First-principles data

Sn_Ga-H complex near the a-Al2O3/a-InGaZnO4 interface, 6.9 Å into the amorphous InGaZnO4 from interface 1
functional: hybrid DFT (HSE06)
remark: one site in one model; includes a wider rearrangement of the stack; not checked against measurements
Eb (positive if bound) vs. interstitial H 4.7 Å into amorphous InGaZnO4, EF at the valence band maximum of amorphous InGaZnO4: 0.06 eV
H dissociation energy to interstitial H 4.7 Å into a-InGaZnO4, EF at mid-gap of a-InGaZnO4: 0.06 eV
binding energy of H relative to interstitial H at 4.7 Å into the amorphous InGaZnO4, positive for bound, EF at the a-InGaZnO4 CBM: 0.06 eV